Computed values

Formula; Symmetry; System; Functional; Remark; Result; experimental value
PbAs2O6; P-31m; -; PBEsol; -; "arithmetic mean of the Voigt and Reuss shear moduli 58.63 GPa; VRH Young's modulus 152.0 GPa; elastic stiffness coefficient c11 272.0 GPa; elastic stiffness coefficient c12 113.2 GPa; elastic stiffness coefficient c13 67.26 GPa; elastic stiffness coefficient c33 149.2 GPa"; -
ordered Sn0.5Si0.5C; P-4m2; -; PBE; -; computed E_g 1.14 eV; -
rock-salt NaCl; Fm-3m; neutral Na vacancy, 54-atom cell; PBEsol; -; "average outward displacement of the defect's nearest neighbors 0.099 Å; maximum host-atom displacement Δr_max 0.099 Å"; -
ordered Mg0.7Cd0.1Zn0.2S0.6Se0.4; P1; -; PBE; -; electron effective mass m* 0.20 m₀; -
CdCuSe2; R3m; (11-20) surface, 6.0 Å thin film; PBE; -; average DOS within approximately ±0.2 eV of the Fermi level 0.938 states/eV per atom; -
MnNbBr6; P-31m; S_Br defect, 5.56% S doping; rev-vdW-DF2; -; "a-axis lattice constant 6.550 Å; c lattice constant 6.129 Å; mean distance between the dopant and its 2 nearest neighbours 2.328 Å; ΔV/V (per-atom volumes) -0.585 %"; -
Ta2NbWAl12; Pmmm; -; r2SCAN+SOC; -; average DOS within approximately ±0.4 eV of the Fermi level 0.213 states/eV per atom; -
In6Te2Se3S; Cm; free-standing 2D crystal, thickness of 2 layers; r2SCAN+D3(BJ); -; "mean nearest-neighbour distance 2.651 Å; thickness between the outermost atoms 14.57 Å; mean interlayer distance 8.745 Å"; -
ordered In0.8Ga0.2Sb0.4As0.6; Cm; -; PET-OMat-S (machine-learned potential); -; "v_L (polycrystal) 3.779 km/s; polycrystalline shear wave velocity 2.107 km/s; Debye temperature Θ_D from the average sound velocity 222.4 K"; -
HfZr2Ti2N5; Cm; B substituting for N (next to 1 Hf, 1 Ti and 4 Zr), 1 in 15; PBE; doubtful: it includes the strain energy of another functional's geometry; substitutional energy 2.56 eV; -
AgGaNBr; R3m; -; PET-OMat-S (machine-learned potential); -; formation energy per atom -0.19 eV/atom; -
ordered Hg0.5Zn0.5S0.5Se0.5; P3m1; (11-20) surface, 8.0 Å thin film; PBEsol; -; electron affinity (EA) 4.36 eV; -
chalcopyrite ZnGeP2; I-42d; -; LDA; -; formation energy per atom -0.22 eV/atom; formation enthalpy -96.7 kJ/mol
YAl4; Imma; -; PBEsol; -; average DOS within approximately ±0.4 eV of the Fermi level 0.303 states/eV per atom; -
ReSTe; F-43m; (001) surface, 5.0 Å film; PBE; doubtful: it includes the strain energy of another functional's geometry; surface energy 0.47 J/m²; -
K2PdAs2; Cmcm; (100) surface, 6.6 Å film; PBE; -; "mean nearest-neighbour distance 2.759 Å; slab thickness between the outermost nuclei 3.939 Å; shortest interatomic contact 2.448 Å"; -
Al2Ru; Fm-3m; (110) surface, 6.1 Å film; optB88-vdW; -; vacuum work function 4.71 eV; -
ordered Hf0.4Ti0.6N; C2/m; O_N defect (site 1 of 3), on 1 of 15 sublattice sites; PBEsol; -; "a-axis lattice constant 10.19 Å; cell length b 3.078 Å; c lattice constant 7.536 Å; mean distance between the dopant and its 6 nearest neighbours 2.261 Å; ΔV/V (per-atom volumes) 0.262 %"; -
ordered Mg0.5Cd0.5Cl2; -; neutral Va_Mg defect in a sheet, 24-atom simulation cell, with respect to the elemental phases; vdW-DF2; doubtful: it includes the strain energy of another functional's geometry; E_form 7.75 eV; -
alpha-PbO; -; free-standing 2D crystal, thickness of 2 layers; PBEsol; -; electron affinity (EA) 2.29 eV; -
BaTlSiH; P3m1; neutral H vacancy, 36-atom cell; PBEsol; doubtful; "net spin magnetisation per cell 0.171 Bohr magnetons; largest local spin magnetic moment μ_spin 0.010 Bohr magnetons"; -
InBiGaAlSb4; I-4; (100) surface, 9.6 Å film; HSE03; doubtful: the cell's symmetry or starting geometry may have kept it from a lower structure; ionisation energy 4.57 eV; -
MnTiAsSb; P3m1; -; PBE; -; cell volume per atom 18.9 Å3/atom; -
rhombohedral Sb2Se3; R-3m; neutral Se vacancy (6-fold site), 35-atom cell; vdW-DF-cx; -; largest local spin magnetic moment μ_spin 0.000 Bohr magnetons; -